| compound | symmetry | case | theory | remark | result |
|---|---|---|---|---|---|
| o-Zr3N4 | - | interstitial helium atom (He_i) | r2SCAN | - | binding energy for single-He insertion -1.62 eV; volume change on inserting one He atom 3.0 Å3; change in total magnetic moment of the cell on adding one He atom 0.00 μB |
| Mo1 O5 V1 | Pnma, #62 | interstitial helium atom (He_i) | r2SCAN | - | binding energy for single-He insertion -0.34 eV; volume change on inserting one He atom 5.7 Å3; change in total magnetic moment of the cell on adding one He atom 0.00 μB |
| N4 Ti3 Zr1 | Cmmm, #65 | interstitial helium atom (He_i) | r2SCAN | - | binding energy for single-He insertion -4.31 eV; volume change on inserting one He atom 6.7 Å3; change in total magnetic moment of the cell on adding one He atom 0.00 μB |
| N10 Zn2 Zr7 | C2/m, #12 | interstitial helium atom (He_i) | r2SCAN | - | binding energy for single-He insertion -0.39 eV; volume change on inserting one He atom -1.9 Å3 |
| Sc3Ru2ZnN | Fd-3m | interstitial He | r2SCAN | - | binding energy for single-He insertion -1.38 eV; volume change on inserting one He atom 2.7 Å3; change in total magnetic moment of the cell on adding one He atom 1.03 μB |
| Na3 O4 V1 | Pmn21, #31 | interstitial helium atom (He_i) | r2SCAN | in a cell of 16 atoms | binding energy for single-He insertion -0.26 eV; volume change on inserting one He atom 3.1 Å3 |
| alpha-ThC2 | C2/c | interstitial He | r2SCAN | - | binding energy for single-He insertion -1.99 eV; volume change on inserting one He atom 6.9 Å3; change in total magnetic moment of the cell on adding one He atom 0.00 μB |
| Hf2 In2 N1 | P-6m2, #187 | interstitial helium atom (He_i) | r2SCAN | - | binding energy for single-He insertion -1.40 eV; volume change on inserting one He atom 6.5 Å3; change in total magnetic moment of the cell on adding one He atom 0.00 μB |
| Ca1 La1 N3 | Cm, #8 | interstitial helium atom (He_i) | r2SCAN | - | binding energy for single-He insertion -1.36 eV; volume change on inserting one He atom 7.7 Å3; change in total magnetic moment of the cell on adding one He atom 0.00 μB |
| Hf1 N1 Sc3 | P-3m1, #164 | interstitial helium atom (He_i) | r2SCAN | - | binding energy for single-He insertion -1.56 eV; volume change on inserting one He atom 4.0 Å3; change in total magnetic moment of the cell on adding one He atom 0.39 μB |
| C1 O1 Zr2 | C2/c, #15 | interstitial helium atom (He_i) | r2SCAN | in a cell of 16 atoms | binding energy for single-He insertion -2.72 eV; volume change on inserting one He atom 6.4 Å3 |
| Hf1 N6 Zr4 | C2/m, #12 | interstitial helium atom (He_i) | r2SCAN | - | binding energy for single-He insertion -0.65 eV; volume change on inserting one He atom 1.7 Å3; change in total magnetic moment of the cell on adding one He atom 0.00 μB |
| Hf2 N10 Ta6 Y1 | Pm, #6 | interstitial helium atom (He_i) | r2SCAN | - | binding energy for single-He insertion -0.49 eV; volume change on inserting one He atom 1.5 Å3; change in total magnetic moment of the cell on adding one He atom 0.00 μB |
| HfZr3N2 | P-3m1 | interstitial He | r2SCAN | - | binding energy for single-He insertion -2.21 eV; volume change on inserting one He atom 4.8 Å3; change in total magnetic moment of the cell on adding one He atom -4.03 μB |
| Ca3 N4 | P-1, #2 | interstitial helium atom (He_i) | r2SCAN | in a cell of 28 atoms | binding energy for single-He insertion -0.27 eV; volume change on inserting one He atom 0.9 Å3 |
| Sc3Zr6C8 | P3m1 | interstitial He | r2SCAN | - | binding energy for single-He insertion -1.03 eV; volume change on inserting one He atom 8.4 Å3; change in total magnetic moment of the cell on adding one He atom -1.9 μB |
| Gd2 O7 Si2 | C2/m, #12 | interstitial helium atom (He_i) | r2SCAN | in a cell of 11 atoms | binding energy for single-He insertion -0.56 eV; volume change on inserting one He atom 2.4 Å3 |
| Mo1 Nb4 O13 | Pm, #6 | interstitial helium atom (He_i) | r2SCAN | - | binding energy for single-He insertion -0.10 eV; volume change on inserting one He atom 0.7 Å3; change in total magnetic moment of the cell on adding one He atom 0.00 μB |
| V2C | P-3m1 | interstitial He | r2SCAN | - | binding energy for single-He insertion -3.44 eV; volume change on inserting one He atom 4.7 Å3; change in total magnetic moment of the cell on adding one He atom 0.00 μB |
| Ge1 Si1 Ti2 | P21/m, #11 | interstitial helium atom (He_i) | r2SCAN | - | binding energy for single-He insertion -3.62 eV; volume change on inserting one He atom 7.7 Å3; change in total magnetic moment of the cell on adding one He atom 0.00 μB |
| Hf2 N3 Na1 | P63/mmc, #194 | interstitial helium atom (He_i) | r2SCAN | - | binding energy for single-He insertion -0.86 eV; volume change on inserting one He atom 3.3 Å3; change in total magnetic moment of the cell on adding one He atom 0.00 μB |
| Hf9C6Sb2 | C2/m | interstitial He | r2SCAN | - | binding energy for single-He insertion -0.51 eV; volume change on inserting one He atom -0.2 Å3; change in total magnetic moment of the cell on adding one He atom -0.74 μB |
| Cu1 O5 V2 | P1, #1 | interstitial helium atom (He_i) | r2SCAN | - | binding energy for single-He insertion -0.47 eV; volume change on inserting one He atom 2.1 Å3; change in total magnetic moment of the cell on adding one He atom 0.00 μB |
| Ge1 K1 Na3 Nb2 O12 Te1 | C2/m, #12 | interstitial helium atom (He_i) | r2SCAN | - | binding energy for single-He insertion -0.14 eV; volume change on inserting one He atom 0.6 Å3; change in total magnetic moment of the cell on adding one He atom 0.00 μB |